Computed values

Calculations on Sn2Cu7K2O12 (space group C2/m) with r2SCAN+U+rVV10 yield a total magnetic moment per atom of 0.00 μB per atom.

Calculations on Cu2SiSe3 (space group Imm2) with r2SCAN+rVV10 yield a mass density of 5.31 g cm⁻³, a decomposition energy ΔE_d (compound minus competing phases) of 25 meV atom⁻¹ and an energy of cohesion of 3.87 eV/atom. In experiments on Cu2SiSe3 (β, monoclinic, Cc), the density is 5.15 g/cm³.

With PBEsol, we obtain for Na8Ba3SrMg4(PO4)8 (space group P-3) a total magnetic moment per atom of 0.00 μB per atom.

With HSE06, we obtain for Na5SbO5 (space group C2/c) a calculated direct gap E_g^dir of 3.40 eV.

With r2SCAN, we obtain for the (211) surface of KBaScMoO6 (space group P42/mmc) a surface energy of 1.07 J/m².

Calculations on MnVW4Se12 (space group P1) with r2SCAN+rVV10 yield a B_0 of 43 GPa.

With r2SCAN, we obtain for Ba2Y2Ni4Ir3 (space group C2/m) a ΔE_f of -0.35 eV/atom.

With PBEsol, we obtain for an orthorhombic Ni4B3(100) slab (spin polarisation off) a surface energy of 2.69 J/m².

Calculations on ordered Sn0.5Ge0.5Te0.5S0.5 (space group R3m) with HSE06 yield a calculated VBM–CBM gap of 0.66 eV.

Calculations on a GaNiLa(001) slab (space group P4/nmm) (spin polarisation off) with r2SCAN yield a surface energy of 0.46 J/m².

With r2SCAN, we obtain for In2PbCaNa4SeS7 (space group Pm) a shear modulus μ of 28 GPa and a Young's modulus E of 70 GPa.

Calculations on W3Ta (space group Fm-3m) with r2SCAN yield a mass density of 18.65 g cm⁻³, a decomposition energy ΔE_d (compound minus competing phases) of 6 meV atom⁻¹, an energy of cohesion of 8.06 eV/atom and a density of states at the Fermi energy of 0.40 per eV per atom.

With PBEsol, we obtain for NaCl-type PaAs a total magnetic moment per atom of 0.00 μB per atom.

Calculations on Zr2MgTbNaB5 (space group P-3m1) with r2SCAN+rVV10 yield a volume per atom of 14.6 Å^3/atom.

Calculations on a Be atom occupying a B lattice site in MgB2C2 (space group P-3m1) with the study of a defect (r2SCAN, against HSE06's band edges) yield an E_f(defect) at E_F = (E_V + E_C)/2 for the most favorable chemical potentials of -0.42 eV.

With HSE06, we obtain for TiPdGe (space group F-43m) a calculated VBM–CBM gap of 0.97 eV.